Simulation summary

Task: estimate the DFT (r2SCAN) result for WTeO6 (R-3, no. 148).
Answer: electronic permittivity by r2SCAN 5.32